First-principles data

Task: estimate the r²SCAN result for GB diffusion of Sn in fcc Rh, Σ9 (221)[1-10] symmetric tilt boundary (remark: this method missed its lab check).
Answer: energy of the substitutional Sn above the most stable state of Sn there 0.00 eV, energy of the pair of substitutional Sn and a vacancy on Rh sites above the most stable state of Sn there 0.50 eV and energy of the Sn interstitial or interstitialcy above the most stable state of Sn there 1.87 eV

Task: estimate the r²SCAN result for an O atom (bonded to 2 In and 1 Ga; 2.57 Å from the defect) at an O vacancy with one H 2.6 Å away (charge -1; as H on metal; the missing O was bonded to 2 In and 1 Zn; the metals nearest to the vacant site are In at 1.5 Å, In at 1.9 Å, Zn at 3.3 Å, Zn at 3.4 Å and Zn at 3.5 Å) in InGaZnO₄ (amorphous, low density, 5.53 g/cm³) (remark: not checked against measurements; a learned potential made the glass; the structure isn't a minimum in HSE06; metals trap two of the electrons, and in HSE06 such forms are almost never as stable as charge +1; without the cell's charged background, about 0.2 eV higher per unit of positive charge; with the core hole its sign may differ).
Answer: initial-state O 1s binding-energy shift (relative to its element's mean in the defect-free film) -0.03 eV and initial-state O 1s binding-energy shift (relative to the same atom without the defect) -0.18 eV

Task: estimate the optB86b-vdW result for monolayer PtSe2 on a polar monolayer of CuGaP2Se6 (√3×√3 on 1×1 cells, rotated by 30°, the polar layer strained to fit, the polar layer's dipole towards PtSe2, which lies on its side with the Cu) (remark: not checked against measurements; sensitive to the choice of valence shells).
Answer: interlayer binding energy 23.31 meV/Å² and interlayer spacing between the facing atomic planes 2.690 Å

Q: What does DD-r2SCAN give for an In-vacancy complex (Va_Ge–In_Ge) in diamond-cubic germanium (net spin 1 μB at charge -2 and 0 μB at charge -3) (remark: it has rearranged away from the named sites; depends on the cell's size)?
A: The transition level above valence band (-2/-3) is 0.57 eV and the transition level below conduction band (-2/-3) is 0.14 eV.

Q: What does DD-PBE0 on HSE06 geometries give for the S-Mg pair (S_O–Mg_Hf) in monoclinic hafnium oxide (P2₁/c) (charge +1, spin 1/2, on the O site with 3 Hf at a mean 2.08 Å, about C1 symmetry, nucleus: Hf with 7 O at 2.02 to 2.25 Å and 1 S at 3.15 Å, 3.15 Å from the atom with the most spin) (remark: this charge is never the stable one)?
A: The net spin on the atom (in its Voronoi cell) is 0.003 electrons.

Task: estimate the rev-vdW-DF2 result for SiHCl₃ on Mo₃Si(110) with Si termination and an I precoverage of 5.9 per nm² (1.35 nm² cell) (remark: this method missed its lab check on clean surfaces; it binds differently on the clean surface).
Answer: change in adsorption energy from the clean surface (positive if weaker) 0.19 eV

Q: What does r2SCAN on HSE06 geometries give for the Cu-N pair (Cuᵢ–N_O) in sapphire (alumina) (charge +1, spin 1/2, about C1 symmetry, nucleus: Al with 5 O at 1.87 to 1.98 Å and 1 N at 1.99 Å, 3.6 Å from the atom with the most spin)?
A: The quadrupole coupling eQVzz/h of ²⁷Al is -4.41 MHz and the net spin on the atom (in its Voronoi cell) is 0.009 electrons.

Task: estimate the LAK ΔSCF on r2SCAN geometries result for a Ga atom (with a share of the trapped electrons; neighbours O at 1.86, 1.90 and 1.91 Å; nearest metal In at 2.70 Å; 1.71 Å from the defect) at an O vacancy with one H 2.9 Å away (charge -1; as H on metal; the missing O was bonded to 2 In, 1 Ga and 1 Zn; the metals nearest to the vacant site are In at 1.4 Å, Ga at 1.7 Å, In at 2.5 Å, Zn at 2.5 Å and In at 3.6 Å) in amorphous 3:1:1 indium-gallium-zinc oxide (remark: not checked against measurements; a learned potential made the glass; metals trap two of the electrons, and in HSE06 such forms are almost never as stable as charge +1; without the cell's charged background, about 0.2 eV higher per unit of positive charge).
Answer: core-level Ga 2p binding-energy shift (relative to its element's mean in the defect-free film) -0.59 eV

Q: What does r²SCAN give for the Mo-F pair (Mo on Ru's site and F off-centre on a vacant Ru site) in ruthenium (P6₃/mmc) (96-site supercell, 3.43 Å apart, on lattice sites 3.79 Å apart, sharing 2 host neighbours, F beside 3 Ru) (remark: this method missed its lab check on indium's pairs in Cu and Ag; may include binding to the vacancy beside F; the interaction reaches far, so further shells and periodic images may matter)?
A: The binding energy (positive if they attract) is -0.040 eV.

Task: estimate the RPBE//rev-vdW-DF2 result for Ir(acac)3(ads) → Ir(CH₃C(O)CC(CH₃)O)(acac)2(ads) + H(ads) on C₂H₅-precovered Ir(111) (3.1 C₂H₅/nm²) (1.61 nm² cell, acac: acetylacetonate) (remark: the barrier may be too high, as the path starts above the reactants' lowest state).
Answer: energy of the transition state less that on the clean surface, both relative to the gas 2.37 eV

Task: estimate the RPBE molecular dynamics result for one impact of a neutral 50 eV Ar atom on bare Cu(111) plus 9.1 Cl/nm² (incident along the normal, aimed at a point 0.1 Å from the highest Cu atom, on a line that passes 1.83 Å from Cl 1.6 Å above the top and 1.97 Å from Cl 1.6 Å above the top, slab at 0 K) (remark: not checked against measurements; one trajectory, not a mean).
Answer: greatest depth of the Ar (below the host's highest atom, negative above it) -1.11 Å and greatest recoil energy of any of the slab's atoms 32.47 eV

Q: What does PBE0-D3(BJ)/SMD//B3LYP-D4 give for acid hydrolysis of the Si–N bond in the silicon nitride cluster model SiF₃-N(SiH₃)₂ by H₃O⁺ in aqueous solution (4 further explicit waters, etchant at 1 mol/L, associative path) (remark: this method missed its lab check; the change with temperature is unreliable; probably too high, as the hydronium must stay beside the bond; ωB97M-V's Si-N barriers are far below those from measured etch rates)?
A: The log10 of the Eyring rate per bond in s⁻¹ (80 °C, 1 mol/L of etchant) is 3.9 and the log10 of the Eyring rate per bond in s⁻¹ (160 °C, 1 mol/L of etchant) is 3.7.